slab model of the orthorhombic Pca21 ZrO2 (001) surface (free-standing, 6 cation layers), Ps ∥ c, 1×2, 2 OH⁻ added on the face the polarization points toward and 2 H⁺ on the opposite face, 1 Al for Zr with 1 F for O per 53 Å² cell, dopants in the first cation layer at the face the polarization points away from by r²SCAN+rVV10 (remark: not checked against measurements) → mean Al ECoN 4.7, ⟨d_bond⟩ of Al 1.871 angstrom, average Bader charge of Al 2.50 e, mean count of cations coordinating F 1, ⟨d_bond⟩ of F 1.950 angstrom, average Bader charge of F -0.73 e